First-principles data

Formula & Space group & System & Theory & γ$_{surf}$ [J/m2] \\
\hline
GaIrZr$_4$ & I422, #97 & (1 0 0) slab, 13.2 Å film & r2SCAN meta-GGA & 2.03 \\